LaIrAuSn₂ (space group #11), 119Sn Mössbauer spectrum by r2SCAN meta-GGA → average isomer shift relative to CaSnO₃ or SnO₂ 1.64 mm/s
C₂H₅Cu₂N₅O₅S (space group #14) by r2SCAN+rVV10 → E_f -0.59 eV atom⁻¹
Ca2Cu2Sn (space group Immm) by r2SCAN meta-GGA → Fermi-level DOS projected onto Ca 3d orbitals (per eV per Ca atom) 0.30, Fermi-level DOS projected onto Cu 3d orbitals (per eV per Cu atom) 0.047, Fermi-level DOS projected onto Sn 5s orbitals (per eV per Sn atom) 0.022, Fermi-level DOS projected onto Sn 5p orbitals (per eV per Sn atom) 0.20
Sr4Bi3 (space group I-43d) by r2SCAN+rVV10 → incompressibility 33 GPa